Calculated properties

AmFr<sub>2</sub>F<sub>6</sub> (P-3m1) was studied in r²SCAN shifted to the HSE06 gap, where its onset of direct absorption at 1 per μm equals 5.75 eV, its theoretical onset above band gap equals 2.31 eV, its onset of direct absorption at 10 per μm equals 5.86 eV, its direct absorption at 589 nm equals 0.00 per μm and its efficiency of an ideal solar cell 0.5 μm thick by direct absorption equals 0.2 %. Within DFT (r2SCAN), PdSc<sub>6</sub>As<sub>2</sub>S<sub>3</sub> (C2/m) is found to have a bulk modulus of 96 GPa. Cu<sub>3</sub>PbTeO<sub>7</sub> (Pnma) was studied in r²SCAN+U, where its field gradient Vzz (Pb) equals -13.9 ×10²¹ V/m², its field gradient's asymmetry (Pb) equals 0.57, its field gradient Vzz (Te) equals -3.40 ×10²¹ V/m² and its field gradient's asymmetry (Te) equals 0.98. Within DFT (r2SCAN), AlPd<sub>4</sub>Ti (C2/m) is found to have a states at the Fermi level of 0.48 per eV per atom. Ru<sub>3</sub>NbP<sub>2</sub> (Pmc2<sub>1</sub>) was studied in DFT (r2SCAN), where its shear modulus equals 101 GPa, its Young's modulus equals 269 GPa, its Poisson ratio equals 0.33, its density equals 9.30 g/cm³, its hydrostatic bulk modulus equals 258 GPa and its universal anisotropy index equals 0.14. InPb<sub>4</sub>Sb<sub>3</sub>O<sub>13</sub> (R3m) was studied in r²SCAN shifted to the HSE06 gap, where its refractive index at 589 nm (across c) equals 2.27 and its refractive index at 589 nm (along c) equals 2.29. AuRh<sub>2</sub>Mg<sub>3</sub> (Cmmm) was studied in DFT (r2SCAN), where its states at the Fermi level per eV per atom of its element (Rh 4d) equals 0.29 and its states at the Fermi level per eV per atom of its element (Au 5d) equals 0.028. Within DFT (r2SCAN), CeOsSi (P4/nmm) is found to have a mean Bader basin volume (Ce) of 23.6 Å³, a mean Bader basin volume (Os) of 20.2 Å³ and a mean Bader basin volume (Si) of 17.5 Å³. Zn<sub>6</sub>Mg<sub>6</sub>Ba (Immm) was studied in DFT (r2SCAN), where its mean Bader charge (Ba) equals 0.90 e and its mean Bader charge (Zn) equals -1.32 e. CsMgAsCl6 (P312) was studied in r²SCAN+rVV10, where its electron density of states mass equals 3.4 m_e, its effective density of conduction states at 300 K equals 1.6e+20 per cm³, its distance to the next conduction band equals 0.16 eV, its hole mass equals 19 m_e, its hole density of states mass equals 23 m_e and its effective density of valence states at 300 K equals 2.8e+21 per cm³. CeHBrCl (P6<sub>3</sub>mc) was studied in r²SCAN+rVV10, where its hole mass (in the ab plane) equals 20 m_e. Within DFT (r2SCAN), PtY<sub>2</sub>Si<sub>3</sub> (Fmmm) is found to have a nearest neighbours (Si–Si) of 2.33 Å, a nearest neighbours (Pt–Si) of 2.34 Å, a nearest neighbours (Y–Si) of 3.09 Å and a nearest neighbours (Y–Pt) of 3.11 Å.